We ran HSE06-D3(BJ)//r2SCAN+rVV10 on the etch step (*N)SnF3 + HF(g) + H2O(g) → *NH + H2O(g) + SnF4(g) (HF breaking the last Sn-N back bond, with H2O as the proton's relay; once the site has reacted with 2 HF; Sn in place of the reacting Si atom; the site also has a dative bond to *NH; the site also has a dative bond to *NH2) on β-Si3N4(0001) with 6.0 NH2 and 6.0 NH per nm² (1.50 nm² cell) (remark: not checked against measurements) and found that its E(slab with both reactants co-adsorbed) − E(slab) − ΣE(isolated molecules) is -1.21 eV, its energy of reaction for infinitely separated reactants and products is 1.47 eV, its rxn energy (sep. reactants → sep. products, best site found) is 1.34 eV, its reaction energy before product desorption (relative to isolated reactants) is -1.52 eV and its ΔE for desorbing both volatile reaction products is 2.99 eV.

We ran HSE06-D3//r2SCAN+rVV10 on the HBr/α-MoO₃(010) adsorption system, bare surface (coverage 0.77 × 10¹⁴ cm⁻², molecular state) (remark: not checked against measurements) and found that its adsorption energy E_ads (negative = exothermic) is -0.21 eV.